DFT results

a-In-Zn-O (cation ratio In:Zn = 2:1), O atom (bonded to 2 In and 2 Zn; 3.36 Å from the defect) at interstitial H (charge +1; as a hydroxyl; nearest metals Zn at 2.4 Å, In at 2.7 Å, In at 2.7 Å, Zn at 2.8 Å and In at 2.9 Å) | r2SCAN (remark: such values missed their lab check; a learned potential made the glass; includes a lasting rearrangement of the glass) | C_Q(¹⁷O): -3.32 MHz | η$_{Q}$: 0.19
In-Ga-Zn oxide (amorphous, 3:1:2 metal atomic ratio), O atom (bonded to 1 In, 1 Ga and 2 Zn at 1.97 to 2.24 Å), sample 5, generated by quenching, no defect introduced | LAK on r2SCAN geometries (remark: such values missed their lab check; a learned potential made the glass) | C_Q(¹⁷O): 2.81 MHz